DFT results

compound & space group & case & method & result \\
\hline
Co$_{2}$PuSi$_{2}$ & Fmmm & - & rVV10 & density of states within about 0.4 eV of the Fermi energy 1.425 states/eV per atom; largest local magnetic moment (spin contribution) 4.596 μB \\
MoV & Pm-3m & - & TM & density of states within about 0.4 eV of the Fermi energy 0.870 states/eV per atom \\
GePt$_{2}$Si & Pmc2$_{1}$ & neutral $\mathrm{Vac_{Pt}}$ (site 1 of 4), 32-atom cell & r²SCAN+SOC & density of states within about 0.4 eV of the Fermi energy 0.258 states/eV per atom \\
Al$_{3}$Ni$_{2}$Y & P6/mmm & $\mathrm{Ga_{Al}}$ (site 1 of 2), 1 in 18 & r2SCAN & density of states within about 0.4 eV of the Fermi energy 0.431 states/eV per atom \\